First-principles data

CaY2S4 (Cmcm)
functional: DFT (r2SCAN)
electron effective mass along [100]: 0.31 m_0
me*[010]: 0.85 m_0
effective electron mass in the c direction: 1.8 m_0

LiTaF6 (R-3)
functional: DFT (r2SCAN)
mn* parallel to the (001) plane: 33 m_0
effective electron mass in the c direction: 23 m_0

Ba(AsF₆)₂ (P1)
functional: r2SCAN+rVV10
effective mass of electrons at an angle of 14° to the crystallographic a axis: 0.95 m_0
electron effective mass m* along a direction tilted 32° from the reciprocal axis b*: 0.97 m_0
electron effective mass along a direction 40° from the reciprocal axis c*: 1.0 m_0

CaLaPTe (R3m)
functional: r2SCAN+rVV10
mn* parallel to the (001) plane: 0.40 m_0
effective electron mass in the c direction: 0.41 m_0

RbAg₂F₅ (C2/c)
functional: DFT (r2SCAN)
conduction-band effective mass at 22° from [101]: 0.91 m_0
me*[010]: 1.4 m_0
conduction-band effective mass at 5° from [101̄]: 14 m_0

K3CeAc2Se6 (C2/m)
functional: r2SCAN+rVV10
electron effective mass along [100]: 16 m_0
me*[010]: 16 m_0

CaVF₅ (C2/c)
functional: r2SCAN+U
me*[010]: 22 m_0
electron effective mass along [100]: 23 m_0

Tl₅InCl₆ (C2/m)
functional: r2SCAN+rVV10
electron effective mass along a direction 9° from the reciprocal axis c*: 0.35 m_0
me* perpendicular to that axis: 0.34 m_0

Mg3Hg2Se5 (I-4m2)
functional: r2SCAN+rVV10
mn* parallel to the (001) plane: 0.15 m_0
effective electron mass in the c direction: 0.20 m_0

Tl₂MoBr₆ (I4/m)
functional: r2SCAN+U+rVV10
mn* parallel to the (001) plane: 0.66 m_0

Sr₄O(SeO₃)Se₂ (Pm)
functional: DFT (r2SCAN)
me*[010]: 0.39 m_0
electron effective mass along [100]: 0.58 m_0
me* (⊥ ab): 1.0 m_0

LiNpO₂(PO₄) (P1̄)
functional: DFT (r2SCAN)
conduction-band effective mass at 16° from [111]: 5.3 m_0
conduction-band effective mass at 15° from [011̄]: 12 m_0

Ba₃PrRhO₆ (R3̄c)
functional: DFT (r2SCAN)
mn* parallel to the (001) plane: 3.4 m_0
effective electron mass in the c direction: 1.1 m_0

C6H4N2O2S (P21/c)
functional: r2SCAN+rVV10
electron effective mass in a direction tilted 2 degrees from the c axis: 5.3 m_0
me*[010]: 7.8 m_0

CsSbSe₂ (P2₁/c)
functional: r2SCAN+rVV10
electron effective mass in a direction tilted 2 degrees from the c axis: 0.21 m_0
me*[010]: 0.61 m_0
mn* at 2° to the bc-plane normal: 4.6 m_0

Cu₄Ge₃SiO₁₂ (Pmm2)
functional: r2SCAN+rVV10
electron effective mass along [100]: 1.5 m_0
effective electron mass in the c direction: 19 m_0

C₂H₆N₂O (P2₁2₁2₁)
functional: r2SCAN+rVV10
effective electron mass in the c direction: 7.9 m_0
electron effective mass along [100]: 15 m_0
me*[010]: 16 m_0

KPdPS₄ (I4/mcm)
functional: r2SCAN+rVV10
mn* parallel to the (001) plane: 0.91 m_0
effective electron mass in the c direction: 0.40 m_0

Na₆CoSe₄ (P6₃mc)
functional: DFT (r2SCAN)
mn* parallel to the (001) plane: 5.2 m_0
effective electron mass in the c direction: 27 m_0

BaMg₂P₂ (Fddd)
functional: r2SCAN+rVV10
electron effective mass along [100]: 0.17 m_0
effective electron mass in the c direction: 0.56 m_0
me*[010]: 0.78 m_0

YAu₃F₁₂ (R3̄c)
functional: DFT (r2SCAN)
mn* parallel to the (001) plane: 4.1 m_0
effective electron mass in the c direction: 4.5 m_0

ScInWO₆ (P3̄1c)
functional: DFT (r2SCAN)
mn* parallel to the (001) plane: 1.2 m_0
effective electron mass in the c direction: 1.3 m_0

GaTaO₄ (I4₁md)
functional: DFT (r2SCAN)
mn* parallel to the (001) plane: 1.5 m_0
effective electron mass in the c direction: 0.54 m_0

AgScSe2 (P-3m1)
functional: DFT (r2SCAN)
mn* parallel to the (001) plane: 0.56 m_0
effective electron mass in the c direction: 1.0 m_0